Task: estimate the r2SCAN+rVV10 result for zincblende SrO.
Answer: shear modulus 13 GPa and tensile modulus 36 GPa
In experiments on SrO (Fm-3m), the shear modulus is 58.7 GPa (300 K, Hill average of single-crystal elastic constants). In experiments on SrO (cubic, Fm-3m), the Young's modulus is 143 GPa (polycrystal, 293 K, isotropic average from single-crystal data).

Task: estimate the r2SCAN+rVV10 result for SrPb3OSe3 (P4/mmm).
Answer: shear modulus 31 GPa and tensile modulus 78 GPa

Q: What does r²SCAN give for Y$_3$SiN$_4$F (P6$_3$mc, hexagonal)?
A: The shear modulus is 74 GPa and the tensile modulus is 193 GPa.

Q: What does r²SCAN give for Ti$_2$Fe$_3$Al (P6$_3$/mmc, hexagonal)?
A: The shear modulus is 86 GPa and the tensile modulus is 214 GPa.

Q: What does r²SCAN give for Ba(O$_2$)$_3$ (C2/c, monoclinic)?
A: The shear modulus is 9 GPa and the tensile modulus is 25 GPa.

Task: estimate the r²SCAN result for ScSn$_2$O$_3$F (Cm, monoclinic).
Answer: shear modulus 19 GPa and tensile modulus 46 GPa

Q: What does r2SCAN+rVV10 give for AgHg$_2$InTe$_4$ (I$\bar{4}$2m, tetragonal)?
A: The shear modulus is 13 GPa and the tensile modulus is 36 GPa.

Task: estimate the PBEsol result for MnFeAl$_2$ (I4/mmm, tetragonal).
Answer: shear modulus 76 GPa and tensile modulus 197 GPa

Task: estimate the r²SCAN result for Mn$_3$Co$_4$Pt (Amm2, orthorhombic).
Answer: shear modulus 71 GPa and tensile modulus 185 GPa

Task: estimate the r2SCAN+rVV10 result for GdHBr (R3m, rhombohedral).
Answer: shear modulus 25 GPa and tensile modulus 65 GPa

Task: estimate the r²SCAN result for orthorhombic CsSnBr3 (Pnma).
Answer: shear modulus 8 GPa and tensile modulus 21 GPa

Q: What does r²SCAN give for TiFeSi (Pnma)?
A: The shear modulus is 98 GPa and the tensile modulus is 245 GPa.